First-principles data

Sr<sub>2</sub>Ga<sub>2</sub>Se<sub>5</sub> (space group Ima2) (cell parameters taken from Sr<sub>2</sub>In<sub>2</sub>Se<sub>5</sub>) was studied in GW (G₀W₀@r²SCAN), where its calculated band-gap energy equals 0.77 eV.
Within MS0, NbWHf2Te8 (space group Pmm2) (remark: doubtful: it includes the strain energy of another functional's geometry) is found to have a formation energy of -0.43 eV atom⁻¹.
Within HSE06, LaAlS3 (space group R-3c) (-1.5% uniaxial strain along [1-100]) (remark: doubtful: the cells may differ in a second way, such as a distortion that only some of them made, so their differences needn't come from the stated change) is found to have a calculated direct band gap of 2.179 eV.
Sr<sub>4</sub>ZnCdSi<sub>4</sub>O<sub>2</sub>S<sub>12</sub> (space group P-4) (under uniaxial strain of +1% in the [100] direction) was studied in r2SCAN (remark: doubtful), where its directionally averaged hole effective mass (harmonic mean) equals 1.359 m0.